Simulation summary

| formula | symmetry | system | theory | remark | E_f [eV per atom] | experiment |
|---|---|---|---|---|---|---|
| NbWRuNi5 | Pmm2 | - | LDA | doubtful: it includes the strain energy of another functional's geometry | -0.13 | - |
| Mg2Sc2Pd3Pt9 | Cm, No. 8 | ordering with Cm symmetry, 42% of pairs unlike | PBEsol | - | -0.78 | - |
| NbCo | Pmma | - | HSE06 | - | 0.26 | - |
| NbRh2Zn | Fm-3m, No. 225 | - | HSE06 | doubtful: it includes the strain energy of another functional's geometry | -0.67 | - |
| Pb2S3 | P21/c, No. 14 | - | SOGGA | doubtful: it includes the strain energy of another functional's geometry | -0.16 | - |
| ordered GaTe0.5Se0.5 | P-6m2, No. 187 | ordering with P-6m2 symmetry, 0% of pairs unlike | rev-vdW-DF2 | - | -0.42 | - |
| Ti2Ag3 | P4/nmm, No. 129 | - | PET-OMat-S (machine-learned potential) | - | 0.01 | - |
| KAgC2N2 | R-3m, No. 166 | - | PBEsol | - | 0.07 | KAgC2N2 (P-31c): formation enthalpy -16.3 kJ/mol (298.15 K) |
| SrAuNiBiSb | P4/nmm, No. 129 | - | SCAN | doubtful: it includes the strain energy of another functional's geometry | -0.56 | - |
| GaAlAsSb | Pmc21 | - | SCAN | doubtful: it includes the strain energy of another functional's geometry | -0.29 | - |
| Cd2Zn6SeSTe6 | Cm, No. 8 | - | PBEsol | - | -0.45 | - |
| Na4WO5 | I4, No. 79 | - | PBEsol | - | -1.99 | - |
| BAl4P4As | I-4, No. 82 | - | PBEsol | - | -0.42 | - |
| BaTiPb2O6 | F-43m, No. 216 | - | LDA | doubtful: it includes the strain energy of another functional's geometry | -2.29 | - |
| AgSe2O5 | C2/c, No. 15 | - | optB88-vdW | doubtful: it includes the strain energy of another functional's geometry | -0.44 | - |
| CrAl3 | I4/mmm | - | HSE06 | - | -0.18 | CrAl3 (phase not stated): formation enthalpy -12 kcal/mol, or -0.13 eV/atom (298 K) |